Calculated properties

* Zn at the Σ13 (320)[001] STGB in fcc Cu, substituting for Cu 1.7 Å from the boundary plane, one solute atom per 0.69 nm²: r2SCAN (remark: this method missed its lab check) E_seg relative to a substitutional site in bulk Cu (negative if bound) -0.09 eV